We ran r²SCAN+U on Na2FeH2F8 [C2/m] and found that its hole effective mass at 7° from the normal to the bc plane is 8.0 mₑ, its mh* (∥ b) is 12 mₑ and its effective mass of holes at 7° to the c-axis is 19 mₑ.

When Li₅ReO₆ [No. 12] is calculated with r2SCAN meta-GGA, the mh* (∥ b) is 2.4 mₑ, the mh* (⊥ ab plane) is 2.5 mₑ and the mh* along a is 4.0 mₑ.

When KTlWS₄ [No. 11] is calculated with r²SCAN+rVV10, the mh* (∥ b) is 0.60 mₑ, the hole effective mass at 2° from the a axis is 1.5 mₑ and the hole effective mass at 2° from the c* axis is 27 mₑ.

When CaBi₂O₄ [No. 8] is calculated with r2SCAN meta-GGA, the mh* (∥ b) is 1.0 mₑ.

When NaPb₂GaBr₆ [No. 146] is calculated with r²SCAN+rVV10, the valence-band hole effective mass within the ab plane is 2.3 mₑ and the c-axis hole effective mass is 1.7 mₑ.

When Li₃Tl₃MgBr₈ [No. 166] is calculated with r²SCAN+rVV10, the valence-band hole effective mass within the ab plane is 2.1 mₑ and the c-axis hole effective mass is 0.30 mₑ.

We ran r²SCAN+rVV10 on C₁₅H₁₁F₂NO [No. 2] and found that its hole mass mh at 13° off the b-axis is 6.6 mₑ, its effective mass of holes at 13° to the c-axis is 18 mₑ and its hole effective mass at 4° from the normal to the bc plane is 34 mₑ.

When Ca₄YbO(BO₃)₃ [No. 8] is calculated with r2SCAN meta-GGA, the c-axis hole effective mass is 2.0 mₑ.

When LiLaTh2N4 [Cmcm] is calculated with r2SCAN meta-GGA, the mh* along a is 0.63 mₑ, the mh* (∥ b) is 0.85 mₑ and the c-axis hole effective mass is 2.5 mₑ.

We ran r2SCAN meta-GGA on Ba(SCN)2 [C2/c] and found that its hole effective mass at 21° from the a axis is 3.6 mₑ, its mh* (∥ b) is 7.5 mₑ and its hole effective mass at 21° from the c* axis is 21 mₑ.

We ran r²SCAN+rVV10 on HgGaSeCl [P3m1] and found that its valence-band hole effective mass within the ab plane is 0.59 mₑ and its c-axis hole effective mass is 1.4 mₑ.

When AcPdTaO₆ [No. 163] is calculated with r2SCAN meta-GGA, the valence-band hole effective mass within the ab plane is 2.8 mₑ and the c-axis hole effective mass is 2.8 mₑ.

When manganese(III) arsenate [No. 62] is calculated with r²SCAN+U, the mh* (∥ b) is 0.54 mₑ and the mh* along a is 9.3 mₑ.

We ran r2SCAN meta-GGA on MnSn₃S₆ [No. 11] and found that its effective mass of holes at 2° to the c-axis is 2.5 mₑ, its mh* (∥ b) is 2.7 mₑ and its hole effective mass at 2° from the normal to the bc plane is 11 mₑ.

We ran r2SCAN meta-GGA on Na₂NdHoO₄ [No. 119] and found that its valence-band hole effective mass within the ab plane is 0.70 mₑ and its c-axis hole effective mass is 20 mₑ.

When Li₂Ti₂Pt₂GaAl [No. 115] is calculated with r2SCAN meta-GGA, the valence-band hole effective mass within the ab plane is 1.2 mₑ and the c-axis hole effective mass is 2.0 mₑ.

We ran r2SCAN meta-GGA on lautarite (calcium iodate) and found that its hole effective mass along a direction 5° from [101] is 2.1 mₑ, its mh* (∥ b) is 3.7 mₑ and its hole effective mass along a direction 8° from [101̄] is 5.5 mₑ.

We ran r2SCAN meta-GGA on Np₃Se₅ [No. 62] and found that its mh* (∥ b) is 0.75 mₑ, its c-axis hole effective mass is 7.0 mₑ and its mh* along a is 8.8 mₑ.

We ran r²SCAN+rVV10 on KCmS₂ [No. 166] and found that its valence-band hole effective mass within the ab plane is 0.62 mₑ and its c-axis hole effective mass is 3.9 mₑ.

We ran r²SCAN+rVV10 on CsYZnCl₆ [No. 149] and found that its valence-band hole effective mass within the ab plane is 7.5 mₑ and its c-axis hole effective mass is 16 mₑ.

We ran r²SCAN+rVV10 on In₂ZrCl₅F [No. 107] and found that its valence-band hole effective mass within the ab plane is 1.1 mₑ and its c-axis hole effective mass is 0.40 mₑ.

When KInAl₂Cl₈ [No. 148] is calculated with r²SCAN+rVV10, the valence-band hole effective mass within the ab plane is 7.8 mₑ and the c-axis hole effective mass is 42 mₑ.

We ran r²SCAN+rVV10 on NaGaSn2Br6 [R3] and found that its valence-band hole effective mass within the ab plane is 0.59 mₑ and its c-axis hole effective mass is 1.7 mₑ.

When Y3WO7 [C2221] is calculated with r²SCAN+U, the mh* (∥ b) is 2.8 mₑ, the c-axis hole effective mass is 3.2 mₑ and the mh* along a is 6.5 mₑ.

We ran r²SCAN+rVV10 on KSnCl₂F [No. 11] and found that its mh* (∥ b) is 1.0 mₑ, its hole effective mass along a direction 6° from [101̄] is 3.5 mₑ and its hole effective mass along a direction 10° from [101] is 6.1 mₑ.

We ran r2SCAN meta-GGA on LaSi2P6 [Cmc21] and found that its c-axis hole effective mass is 1.1 mₑ, its mh* along a is 2.3 mₑ and its mh* (∥ b) is 29 mₑ.

When Tl₃Tm₂BiTe₆ [No. 12] is calculated with r²SCAN+rVV10, the effective mass of holes at 8° to the c-axis is 0.20 mₑ, the hole effective mass at 8° from the normal to the bc plane is 0.33 mₑ and the mh* (∥ b) is 0.37 mₑ.

When RbEuMo2O8 [P4/nnc] is calculated with r2SCAN meta-GGA, the valence-band hole effective mass within the ab plane is 5.8 mₑ and the c-axis hole effective mass is 7.5 mₑ.

When LiPbUS₄ [No. 74] is calculated with r2SCAN meta-GGA, the c-axis hole effective mass is 0.69 mₑ, the mh* along a is 0.92 mₑ and the mh* (∥ b) is 5.0 mₑ.

We ran r²SCAN+rVV10 on C₂₄H₃₂N₈O₆S₂ [No. 2] and found that its hole effective mass along a direction 14° from [110] is 4.6 mₑ and its hole effective mass along a direction 16° from [11̄0] is 25 mₑ.

When AgF [P63/mmc] is calculated with r2SCAN meta-GGA, the valence-band hole effective mass within the ab plane is 11 mₑ and the c-axis hole effective mass is 1.2 mₑ.

When C₁₄H₁₂O₂ [No. 2] is calculated with r²SCAN+rVV10, the hole effective mass at 12° from the a axis is 5.2 mₑ, the hole effective mass along a direction 20° from [011̄] is 21 mₑ and the hole effective mass along a direction 13° from [11̄1̄] is 50 mₑ.